Simulation summary

CaCuSbF [P4/nmm] by r²SCAN+rVV10 => states at Fermi level 0.193 per eV per atom
tetragonal ThSbN [I4/mmm] by r²SCAN+rVV10 => states at Fermi level 0.178 per eV per atom
tetragonal UCo2B2 [I4/mmm] by r2SCAN => states at Fermi level 0.335 per eV per atom
LaThBe4C4 [P4/mmm] by r2SCAN => states at Fermi level 0.303 per eV per atom
tetragonal Ca2BN2 [I4/mmm] by r2SCAN => states at Fermi level 0.214 per eV per atom
hexagonal ZrBeZn [P63/mmc] by r2SCAN => states at Fermi level 0.558 per eV per atom
tetragonal KBi [P4/mmm] by vdW-DF-cx => states at Fermi level 0.378 per eV per atom
tetragonal LaCdSn2 [P4/mmm] by r2SCAN => states at Fermi level 0.53 per eV per atom
tetragonal Ac2HgCdGa6 [P-4m2] by PBEsol => states at Fermi level 0.20 per eV per atom
rhombohedral Y2RuCl2 [R-3m] by r²SCAN+rVV10 => states at Fermi level 0.473 per eV per atom
cubic PdSbI [P213] by r2SCAN => states at Fermi level 0.667 per eV per atom
Cu6P2S [I4/mmm] by r2SCAN => states at Fermi level 0.36 per eV per atom
YGeTe4 [Cmcm] by r²SCAN+D4 => states at Fermi level 0.214 per eV per atom
orthorhombic KCu8Se8 [Cmmm] by r²SCAN+rVV10 => states at Fermi level 0.61 per eV per atom